First-principles data

compound, space group, case, method, remark, result
diamond-cubic germanium, #227, "substitutional magnesium, at the measured lattice, charge -1, spin 1/2, about Cs symmetry, nucleus: Ge with 4 Ge at 2.42 to 2.45 Å, 2.42 Å from the atom with the most spin", DFT-HSE06, not fully relaxed; probably depends on the cell's size; sensitive to the k-mesh, atomic spin population (Voronoi partitioning) 0.013 electrons; site-projected net spin of s character (PAW sphere) -0.001 electrons; p-projected spin magnetization within the atom's PAW sphere 0.005 electrons; d contribution to the site's PAW-sphere spin magnetisation 0.003 electrons
"CO₂ bound to hydroxylated monoclinic HfO₂(001), areal density of bridging OH 7.6/nm²", -, "undissociated, 0.95 molecules/nm²", ωB97M-V//r2SCAN+rVV10, not checked against measurements; a bond of the surface opens, "adsorption energy, negative when adsorption is favourable -0.75 eV"
Al₂O₃/GaN(0001), -, Ga atom (bonded to 3 N at 1.91 to 1.93 Å and 1 O at 1.99 Å; 3.9 Å from the defect's centre; 0.9 Å into the GaN from the interface at the Ga face (0001) of GaN) at an O vacancy with added H (charge +3; 2.7 Å into the amorphous Al2O3 from the interface at the Ga face (0001) of GaN) in a stack, r2SCAN ΔSCF on HSE06 geometries, atoms' shifts narrowly missed their lab check; one small model of the interface; the glass has partly ordered; includes a wider rearrangement of the stack; atoms move off their sites; the passivant doesn't stay bonded at the defect, Ga 2p XPS chemical shift relative to the average binding energy inside defect-free GaN 1.23 eV
regular Ga-O bond near the interface of amorphous SiO₂ on β-Ga₂O₃(2̄01), -, "0.0 Å into the β-Ga2O3 from interface 1, total charge 0, reaction: Ga-O + NH3 → Ga-NH2 + H-O", r2SCAN+rVV10 + transition-state theory with a kT/h prefactor, one path at one site in one model; not checked against measurements, "log10 of the ZPE-corrected forward rate constant in s⁻¹ at 125 °C 4.2; log10 of the ZPE-corrected forward rate constant in s⁻¹ at 400 °C 8.0; log10 kr (s⁻¹, ZPE-corrected, T = 125 °C) 8.4; log10 kr (s⁻¹, ZPE-corrected, T = 400 °C) 10.5"
AlH(CH₃)F + HF → AlHF₂ + CH₄ protolysis transition state in the gas phase, -, singlet-state reaction, ωB97X-D3(BJ), -, imaginary frequency magnitude 536 cm⁻¹; total Hirshfeld charge of the reactant 1 fragment -0.04 e
individual Pd atom on the (111) surface of Al, -, -, r2SCAN+rVV10, this method missed its lab check on barriers, "ΔE_hop, easy direction 0.057 eV"
gas-phase dissociation Mo(NCMe)2 → Mo(NCMe) + MeCN, -, NCMe: acetonitrile, ωB97M-V//ωB97X-D3(BJ), not checked against measurements, dissociation energy at 0 K 1.71 eV
bare Ru(0001), -, "C atom (bonded to 3 H and N; one of 8 alike) of intact adsorbed Ta(NMe2)5, coverage 0.99 per nm²", PBEsol ΔSCF on r2SCAN+rVV10 geometries, "not checked against measurements; at best metastable, as a reacted form is lower", C 1s XPS chemical shift vs. C bonded to 3 H and N in gas-phase Ta[N(CH3)2]5 (adsorbate-free surface work function added) -0.09 eV
α-cristobalite SiO2(101) with 4.9 single silanols per nm², -, "Br atom (in a molecule with no bond to the surface; bonded to 3 F) of intact adsorbed BrF3, coverage 0.61 per nm²", r2SCAN on r2SCAN+rVV10 geometries, -, initial-state Bader charge of Br (no core hole) 1.54 e
zinc blende indium phosphide, #216, "antisite phosphorus on the indium sublattice, μ_tot(q = +1) = 1 μB, μ_tot(q = 0) = 0 μB, q = 0 in a metastable atomic configuration", DD-r2SCAN + one-dimensional multiphonon theory with HSE06 coupling, "such values missed their lab check badly, and real capture can be far faster", "σn (direct multiphonon, 300 K, q = +1) 3e-13 cm²"
ordered In₀.₅Al₀.₅P, #115, niobium substitutional on aluminum, DD-RSH-CAM, less sure for a partly filled d or f shell, E(1+/0) - E_VBM 0.83 eV; E_CBM - E(1+/0) 1.55 eV; E(0/1-) - E_VBM 2.17 eV; E_CBM - E(0/1-) 0.21 eV
H-terminated Si(100)-(2×1) with one H per dimer atom, -, "reaction Si-H* + AlH3(NMe3) → Si-AlH2(NMe3)* + H2 (ligand exchange on a hydrogen-ended surface), periodic cell with a 1.18 nm² cross section", r2SCAN+rVV10, -, ΔZPE (adsorbed reactants → transition state) -0.02 eV; ZPE correction to the TS energy (relative to separated reactants) -0.01 eV; ZPE correction to E_ads (before reaction) 0.01 eV; ΔZPE (separated reactants → separated products) -0.11 eV
the reaction Zn(C2H5)Cl* → Zn(C2H5)* + Cl* on Ni(111), -, -, harmonic transition-state theory on rev-vdW-DF2, "this method missed its lab check on barriers; no saddle, as the path falls straight to the products; a reactant or product has no intact minimum", log10 of the backward rate constant in site⁻¹ s⁻¹ at 300 °C and unit coverages 8.4
gaseous W(CO)4(NH3), -, name: amminetetracarbonyltungsten, binary-encounter-Bethe (BEB) theory on G0W0 levels//ωB97X-D3(BJ), not checked against measurements, total EI cross section (8 eV) 0.350 Å²; total EI cross section (10 eV) 1.67 Å²; total EI cross section (12 eV) 2.85 Å²; total EI cross section (15 eV) 4.59 Å²; total EI cross section (20 eV) 8.99 Å²; total EI cross section (30 eV) 15.6 Å²
Mo₃Al, #223, antimony substitutional on molybdenum, DFT-r2SCAN, not checked against measurements, dissolution energy of Sb with elemental bulk Sb and Mo as reference states 2.54 eV
α-AlF3(11-20), -, "top Al atom (originally bonded to 5 F) carrying 1 C2H5 (the surface has 1 F fewer), 1.39 nm² cell", r2SCAN+rVV10, -, "Bader charge of the Al atom 2.55 e; sum of the Bader charges of the ligands -0.70 e; outward atomic displacement of Al 0.07 Å; shortest Al–surface bond length 1.79 Å; Nb(Al–surface), remaining 4"
elementary step CH₃OH* ⟶ CH₃O* + H* on a Rh(111) surface precovered with hexafluoroacetylacetonate at 1.3 nm⁻², -, "1.57 nm² cell, hfac: hexafluoroacetylacetonate", optB88-vdW//rev-vdW-DF2, "the same calculation in rev-vdW-DF2 missed its lab check on clean surfaces' barriers; the barrier may be too high, as the path starts above the reactants' lowest state; any barrier to entering the layer is left out", transition-state energy referenced to the vapor-phase reactant 0.10 eV
elementary step Si₂H₆* → SiH₃SiH₂* + H* on tetragonal WSi₂(112) (Si termination) with CO pre-adsorbed at 9.6 per nm², -, simulation cell of 1.24 nm² in the surface plane, RPBE//rev-vdW-DF2, "the surface itself rearranges; the layer rearranges into a lower form than its reference; an adsorbed state may be short-lived; the layer has a lower arrangement that the search missed; counts from the reactant's rearranged layer; the search may have missed a lower arrangement of the layer; may include a further rebuilding of the surface; the layer is metastable; the reactant is unbound in this method, so this means little; the top lies below the separated reactants or products", energy barrier for the surface reaction from the adsorbed initial state 1.25 eV
gas-phase dissociation NbPhCl4 → NbCl4 + Ph, -, -, B2GP-PLYP-D3(BJ)//ωB97X-D3(BJ), not checked against measurements, dissociation energy at 0 K 2.37 eV
4H-silicon carbide, -, "selenium substitutional on carbon, 4H polytype, charge 0, on the C site with 4 Si at 1.88 to 1.90 Å, atom: Si with 3 C at 1.86 Å, 1 Se at 2.47 Å and 3 Si at 2.50 to 2.51 Å, 2.5 Å from the defect", DFT-r2SCAN, -, ground-state partial charge on silicon from Bader analysis 1.98 e; change in Si Bader charge relative to the perfect crystal -0.76 e
the reaction HCOOH* → COOH* + H* on Ir(211) precovered with 1.6 (Cp) per nm², -, 1.82 nm² cell, harmonic transition-state theory on optB88-vdW//rev-vdW-DF2, the same calculation in rev-vdW-DF2 missed its lab check on clean surfaces' barriers; any barrier to entering the layer is left out, "common logarithm of the reaction probability per surface collision from the gas phase at 300 °C, layer blocking not included 0.0"
Cr at the coincidence interface of Ru(0001) with N-terminated TiN(111), -, "one solute atom per 1.01 nm², matched at 16:13 surface cells, rotated by 13.9°, TiN strained by 0.3% and 0.3%", DFT-r2SCAN, "not checked against measurements; an idealized interface, with no sites tried inside the TiN", "free-surface segregation energy, solute on the TiN fracture surface, referenced to a substitutional site in bulk ruthenium (negative if bound) -1.47 eV"
amorphous InGaO_x (In/Ga = 1/5), -, "Ga atom (bonded to 4 O; 3.85 Å from the defect) at interstitial H (charge -1; as a hydroxyl; nearest metals Ga at 2.2 Å, Ga at 2.3 Å, Ga at 2.3 Å, Ga at 2.6 Å and Ga at 2.7 Å)", LAK on r2SCAN geometries, "such values missed their lab check; a learned potential made the glass; metals trap two of the electrons, and in HSE06 such forms are almost never as stable as charge +1; includes a lasting rearrangement of the glass", quadrupole interaction constant C_Q of the ⁷¹Ga nucleus -16.2 MHz
"borophosphosilicate glass (Si₂₈B₆P₄O₇₅, B:P:Si = 3:2:14)", -, "reaction Si-O + HCl → Si-Cl + H-O of one molecule with one Si-O bond, no molecule present yet, one scissile bond of 1.61 Å chosen for a low-energy TS, Si to be attacked linked to 4 O, leaving-group O linked to 2 Si at 140° to that bond", r2SCAN+rVV10, the glass is a bond-switching model, q_Bader(attacked Si) 3.28 e; AIM charge on the departing oxygen atom -1.62 e
ordered Hf₀.₅Zr₀.₅O₂, #7, "oxygen–zirconium divacancy, at an O site coordinated by 2 Hf and 1 Zr (mean distance 2.11 Å), magnetic moment 1 μB in charge state +1 and 0 μB in charge state 0, metastable configuration in charge state 0", HISS, this method missed its lab check, E(1+/0) - E_VBM 2.08 eV; E_CBM - E(1+/0) 4.42 eV
α-Al₂O₃(0001) surface with 15.3 nm⁻² bridging OH groups, -, "recoil ejection of H from the surface, H recoil perpendicular to and away from the surface, outermost site, 1 H–O surface bond, cell area 1.37 nm², 0 K", DFT-r2SCAN, not checked against measurements, single-point removal energy of neutral H with no geometry optimization 5.01 eV
amorphous InZnO_x (In/Zn = 2/1), -, "Zn atom (bonded to 4 O at 1.91 to 2.03 Å), pristine, quenched model 6", r2SCAN with semicore states, "such values missed their lab check; a learned potential made the glass; the sign means little, as η is near 1", zinc-67 quadrupolar coupling C_Q -18.0 MHz
wurtzite GaN, P63mc, "Zn on Ga's site next to interstitial Be, in its lowest form at each charge", DD-r2SCAN, not checked against measurements, "lowest of the three principal elastic dipole components, charge +1, Fermi level pinned to the VBM (positive = lattice dilation) 6.7 eV; P2 (principal elastic dipole components ordered P1 ≤ P2 ≤ P3, positive = expansive), q = +1, EF = E_VBM 7.5 eV; P_max(q = +1, EF = E_VBM), largest eigenvalue of the elastic dipole tensor (positive = expansion) 11.0 eV"
polar Pca2₁ phase of Hf₀.₇₅Zr₀.₂₅O₂ with 12.5 cat.% La and compensating vacancies on 3.12% of O sites, -, "stress-free, one SQS (Hf₂₁Zr₇La₄O₆₂), homogeneous switching, polar layers become spacers and spacers become polar", r2SCAN+rVV10, this method missed its lab check; real films switch at far lower fields, "intrinsic coercive field for forward switching, from the steepest slope of the energy path 17.3 MV/cm; backward intrinsic coercive field (maximum-slope estimate from the switching path) 4.5 MV/cm"
m-zirconia, -, "aluminum substitutional on zirconium next to fluorine at an interstitial site, charge state -1, total spin 1/2, approximate point group C1", DD-PBE0 on HSE06 geometries, this charge is never the stable one, total aluminum spin population 0.00 electrons; total fluorine spin population 0.00 electrons; total oxygen spin population 1.03 electrons; total zirconium spin population -0.04 electrons
In adatom on bare AlN(101̄0), -, -, transition-state theory on r2SCAN+rVV10, this method missed its lab check on barriers, per-path rate constant for hopping in the direction with the second-lowest barrier at 25 °C 0.0011 s⁻¹; per-path rate constant for hopping in the direction with the second-lowest barrier at 100 °C 1.2 s⁻¹; per-path rate constant for hopping in the direction with the second-lowest barrier at 250 °C 3800 s⁻¹; per-path rate constant for hopping in the direction with the second-lowest barrier at 400 °C 330000 s⁻¹
polar Pca2₁ phase of Hf₀.₅Zr₀.₅O₂ with 3.12 cat.% Sr and compensating vacancies on 1.56% of O sites, -, "Zr₁₆Hf₁₅SrO₆₃ SQS supercell, one configuration, matched to the polar phase's (111) plane at +2% biaxial strain, own lowest-energy orientation", HSE06 on r2SCAN+rVV10 geometries, not checked against measurements, "top of the occupied states relative to that of the polar orthorhombic Pca2_1 film, anion-aligned 0.00 eV; conduction-band-minimum shift from the polar Pca21 film's value, anion-aligned 0.00 eV"